Simulation summary

Zn11Sn3Ge4Sb2Te10(01-11) (P3m1)
functional: r2SCAN+rVV10
surface energy σ: 0.72 J m⁻²

TcAs4(1-11) (P-1)
functional: r2SCAN
surface energy σ: 1.01 J m⁻²

Ag2HgGeTe4(102) (I-42m)
functional: r2SCAN+rVV10
surface energy σ: 0.37 J m⁻²

LaAuRuO4 (Pmc21)
functional: r2SCAN+U
formation energy per atom: -1.87 eV atom⁻¹